Calculated properties

When ThIr2Si2(112) surface (P4/nmm) (IrSi-terminated, with Th2Ir2Si2 beneath) is calculated with r²SCAN, the γ_surf is 1.7 J m-2.
We ran r²SCAN on the (010) surface of MnFe5Al6 (Cmmm) (ending in Fe2Al2 over MnFeAl2) and found that its γ_surf is 1.9 J m-2.
We ran r²SCAN on the (110) surface of Ta5Si (Cmmm) (ending in half a plane of Si over Ta) and found that its γ_surf is 2.5 J m-2.
When the (12-2) surface of Cu2Mg7O9 (P-1) (ending in Cu2Mg7O9 over Cu2Mg7O9) is calculated with r²SCAN, the γ_surf is 1.1 J m-2.
We ran r²SCAN on the (0001) surface of Ba5In2Al2IrO13Cl (P63/mmc) (ending in half a plane of BaOCl over Al) and found that its γ_surf is 1.0 J m-2.
We ran r²SCAN on SrTi2O5(010) surface (Cmcm) (terminated by 2 O, with Sr beneath) and found that its γ_surf is 0.7 J m-2.
When Sc2HfN2(10-11) surface (R-3m) (Sc-terminated, with N and Hf beneath) is calculated with r²SCAN, the γ_surf is 2.3 J m-2.
When BaCaZnP2(100) surface (Cmc2_1) (BaCaZnP2-terminated, with BaCaZnP2 beneath) is calculated with r2SCAN+rVV10, the γ_surf is 1.1 J m-2.
When the (111) surface of Mg2(BO3)F (Pnma) (ending in Mg over OF) is calculated with r²SCAN, the γ_surf is 1.2 J m-2.
When brookite titanium dioxide(001) surface (Pbca) (O-terminated, with O and Ti beneath) is calculated with r²SCAN, the γ_surf is 1.1 J m-2. As measured, TiO2 (brookite, Pbca) has a mean surface energy of 1 J/m² (calorimetry).
When Zr2CuSi4(110) surface (Cmcm) (Zr-terminated, with Si, Si and Cu beneath) is calculated with r²SCAN, the γ_surf is 2.0 J m-2.
When Pt2Te3(0001) surface (R-3m) (Te-terminated, with Pt, Te and Te beneath) is calculated with r2SCAN+rVV10, the γ_surf is 0.2 J m-2.
When the (100) surface of CdBe4Te5 (I-4m2) (ending in CdBe4Te5 over CdBe4Te5) is calculated with r2SCAN+rVV10, the γ_surf is 0.5 J m-2.
When the (0001) surface of Ca9Sn3O2 (P-3m1) (ending in Ca3Sn over O, Ca3Sn and O) is calculated with r²SCAN, the γ_surf is 0.9 J m-2.
We ran r²SCAN on half-Heusler TbNiSb(100) surface (terminated by half a layer of Ni, with TbSb beneath) and found that its γ_surf is 1.3 J m-2.
When Li2Pt(10-10) surface (P6/mmm) (Li-terminated, with Pt beneath) is calculated with r²SCAN, the γ_surf is 0.8 J m-2.
When δ-gadolinium pyrosilicate(210) surface (Pnma) (O-terminated, with O beneath) is calculated with r²SCAN, the γ_surf is 1.1 J m-2.
We ran r²SCAN on YCuO3(110) surface (Pnma) (terminated by half a layer of O, with half a layer of O and Y beneath) and found that its γ_surf is 1.5 J m-2.
When V5Ge3(0001) surface (P6_3/mcm) (terminated by half a layer of V, with V3Ge3 beneath) is calculated with r²SCAN, the γ_surf is 1.7 J m-2.
When MgHg2CdS4(001) surface (I-42m) (terminated by half a layer of Hg, with 2 S beneath) is calculated with r2SCAN+rVV10, the γ_surf is 0.3 J m-2.
We ran r²SCAN on VRhAs(100) surface (Pnma) (V-terminated, with Rh beneath) and found that its γ_surf is 1.8 J m-2.
When layered lithium niobite(0001) surface (terminated by half a layer of Li, with O beneath) is calculated with r²SCAN (remark: The ionisation energy lies outside the usual range, so it may be wrong), the γ_surf is 1.1 J m-2.
When Bi4Sb2S9(11-1) surface (C2/c) (terminated by half a layer of Bi2S2, with S beneath) is calculated with r2SCAN+rVV10, the γ_surf is 0.3 J m-2.
We ran r²SCAN on Th2Pd2In(100) surface (P4/mbm) (terminated by half a layer of In, with Pd beneath) and found that its γ_surf is 1.4 J m-2.